* TaMoIr2 (space group Pmmm): PBEsol+DMFT max. long-lived d moment (PM state) 0.103 μB, maximum instantaneous local moment of a d shell 1.755 μB, quasiparticle mass enhancement factor m*/m_b 1.049
* TiNbMn₂ (space group #123): PBEsol+DMFT max. long-lived d moment (PM state) 0.286 μB, maximum instantaneous local moment of a d shell 1.914 μB, quasiparticle mass enhancement factor m*/m_b 1.372
* CrGa₂Se₄ (space group #164), constrained to the CrGa₂S₄ lattice: PBEsol+DMFT max. long-lived d moment (PM state) 3.840 μB, maximum instantaneous local moment of a d shell 3.982 μB
* HfTiO (space group #156), constrained to the HfZrO lattice: PBEsol+DMFT max. long-lived d moment (PM state) 0.097 μB, maximum instantaneous local moment of a d shell 1.558 μB, quasiparticle mass enhancement factor m*/m_b 1.175
* NiSi₂P₃ (space group #44), +1% strain applied along the [100] axis: PBEsol+DMFT max. long-lived d moment (PM state) 0.099 μB, maximum instantaneous local moment of a d shell 0.986 μB, quasiparticle mass enhancement factor m*/m_b 1.263
* MgTi₂Sn (space group #123), constrained to the MgSc₂Sn lattice: PBEsol+DMFT max. long-lived d moment (PM state) 0.863 μB, maximum instantaneous local moment of a d shell 1.881 μB, quasiparticle mass enhancement factor m*/m_b 1.894
* BaSrLaRuO₆ (space group #146), +1.5% strain applied along the [11-20] axis: PBEsol+DMFT (remark: not the ground state) max. long-lived d moment (PM state) 2.400 μB, maximum instantaneous local moment of a d shell 2.709 μB
* Zr₂PdSb₃ (space group #115): PBEsol+DMFT max. long-lived d moment (PM state) 0.013 μB, maximum instantaneous local moment of a d shell 0.752 μB, quasiparticle mass enhancement factor m*/m_b 1.006